Calculated properties

LAK on r2SCAN geometries predicts that an O atom (neighbours Zn at 2.03 Å (which has 4 O), In at 2.07 Å (5 O), In at 2.12 Å (5 O), In at 2.42 Å (4 O); 4.47 Å from the defect) at an O vacancy holding one H (charge 0; as H on metal; the missing O was bonded to 1 In, 1 Ga and 1 Zn; nearest metals Ga at 1.7 Å, Zn at 2.2 Å, In at 2.6 Å, Zn at 3.1 Å and Zn at 3.5 Å) in InGaZnO4 in a low-density amorphous state at 5.53 g/cm³ (remark: not checked against measurements; a learned potential made the glass; this form is never the stable one in HSE06) has an oxygen-17 isotropic hyperfine coupling (HFC) of -96.0 MHz, a principal value of A(¹⁷O) with the smallest magnitude of -85.0 MHz, a principal ¹⁷O hyperfine coupling constant of intermediate magnitude of -85.0 MHz and a ¹⁷O hyperfine principal value (largest in magnitude) of -118 MHz. RPBE//rev-vdW-DF2 gives the reaction Co(acac)2* → Co(CH3C(O)CHC(CH2)O)(acac)* + H* on Co/Si-terminated CoSi(100) precovered with 2.6 N(CH3)2 per nm² (1.56 nm² cell, acac: acetylacetonate) a transition-state energy relative to the gas-phase reactant of 3.18 eV and a transition-state energy relative to that on the clean surface, both referenced to the gas phase of 2.55 eV. r2SCAN predicts that a Zn atom (bonded to 4 O; 2.78 Å from the defect) at an O vacancy holding two H (charge +2; as one H on metal and a hydroxyl; the missing O was bonded to 2 In and 1 Zn; nearest metals In at 1.8 Å, Zn at 2.5 Å, Zn at 2.7 Å, In at 2.8 Å and Zn at 3.2 Å) in In-Ga-Zn oxide (amorphous, 2:1:2 metal atomic ratio) (remark: such values missed their lab check; a learned potential made the glass; the structure isn't a minimum in HSE06; includes a lasting rearrangement of the glass; the sign means little, as η is near 1) has an electric quadrupole interaction constant C_Q(⁶⁷Zn) of 12.2 MHz and an asymmetry parameter η of the electric field gradient tensor of 0.99. r2SCAN predicts that interstitial Ga in amorphous W4N (relaxed from the largest voids, mean over sites) (remark: a learned potential made the glass) has a Bader effective charge of Ga at the easiest hop's saddle, positive for electron loss of -0.09 e, an atomic volume of Ga from Bader analysis, saddle point of the easiest hop of 13.5 Å³, a magnetic moment of Ga at the easiest hop's saddle of 0 Bohr magnetons and a NN distance of Ga (saddle point, lowest-barrier hop) of 2.29 Å. HSE06 at r2SCAN's lattice gives a vacancy–H defect pair (V_O–H_i) in zircon (ZrSiO4) (charge -3, C1 symmetry) a bond length r(H–Si) in the defect centre of 1.784 Å. r2SCAN predicts that O vacancy close to the GaN(0001)/Al2SiO5 interface (0.8 Å into the amorphous Al2SiO5 from interface 1, the Ga face, (0001), of GaN against Al2SiO5) (remark: one site in one model; a lower structure may be missing; the same calculation in HSE06 missed its lab check) has a thermodynamic charge transition level ε(+2/+1) referenced to the GaN valence band maximum of 1.81 eV. r2SCAN+rVV10 predicts that a Ti adatom on Au(111) has a d_min(adatom–Au) at the saddle point of the lowest-energy hopping path of 2.55 Å, a height h at the TS of the most favorable hop, above the top atom of the clean surface of 1.82 Å, a Bader charge at the transition state for the most favourable hop of 1.23 e and an absolute Hirshfeld spin moment of the adatom at the saddle point of the easiest hop of 1.84 Bohr magnetons. ωB97M-V/SMD//B3LYP-D4 gives Ga–N bond cleavage in GaF2(H2O)-NHGa(OH)2(H2O) (a cluster model of GaN) by OH⁻ in aqueous solution (3 further explicit waters, etchant at 1 mol/L, hydrolysis) (remark: this method missed its lab check; includes the metal's uptake of water; the metal may hold too few waters; forms with a further bridge, which can be much lower, were left out) a free energy of the pre-reaction complex with respect to the isolated reactants at 25 °C of -59.2 kJ mol⁻¹, a Gibbs energy of activation Δ‡G from separated reactants (gallium–nitrogen bond cleavage, T = 25 °C) of -6.7 kJ mol⁻¹ and a G(product complex) − G(separated reactants) at 25 °C of -70.2 kJ mol⁻¹. r2SCAN predicts that the O self-interstitial in C-type Y2O3 (net spin 0 μB at charge 0 and 1 μB at charge -1, in a metastable form at charge 0) (remark: one charge is never the lowest (negative U); this method missed its lab check) has a transition level ε(0/-) measured from the VBM of 1.31 eV and a transition level ε(0/-) measured down from the CBM of 3.36 eV. HSE06 gives an interfacial N dangling bond backed by two Si and one Al, with H added, in Si3N4 on the polar faces of Al0.25Ga0.75N (1.1 Å into the amorphous Si3N4 from interface 1, the metal face, (0001), of Al0.25Ga0.75N against Si3N4) (remark: one site in one model; the carrier is trapped on other atoms nearby; a lower structure may be missing; not checked against measurements) a binding energy with respect to atomic H (positive = exothermic binding), q = 0 → 0 of 4.38 eV and an E_bind(H) (relative to the isolated atom, εF at the VBM of Al0.25Ga0.75N, positive if exothermic) of 4.38 eV. r2SCAN+rVV10 predicts that the reaction Al-O + HCl → Al-Cl + H-O of one molecule with one Al-O bond in non-crystalline Al3O3N (at one 1.83 Å bond picked as typical, with the attacked Al bonded to 4 O and 1 N, and the leaving O to 3 Al at angles of 114° and 129° to the bond) (remark: this method missed its lab check on reaction energies; a learned potential made the glass; other bonds change too; the search is unsure in glasses with a metal; the molecule falls apart with no barrier; the attacked bond doesn't fully break) has a reaction free energy (25 °C, 1 bar of each gas) of 3.52 eV, a reaction free energy (400 °C, 1 bar of each gas) of 4.15 eV and a reaction free energy (900 °C, 1 bar of each gas) of 4.96 eV. PBEsol gives In-Y co-doped h-BN-like AlN (8.33% In, 8.33% Y of cation sites), constrained to be planar (stress-free, one quasi-random Al40In4Y4N48 cell) (remark: not checked against measurements) an energy referenced to the wurtzite polymorph of 224.1 meV per formula unit.